Simulation summary

near-interface Si dangling bond (back bonds: 2 Si, 1 O) in HfO$_{2}$ on Si(001), 0.4 Å into the Si from interface 1, the upper (001) face of Si against HfO2, total charge 0, reaction: Si• + HCl → Si-Cl + H by r2SCAN+rVV10 (remark: one path at one site in one model; the released atom ends up bonded, not free; the path dips below its end; the products have a lower arrangement; not checked against measurements) -> energy of the reaction-path end point relative to the neutral dangling bond and HCl at infinite separation -0.21 eV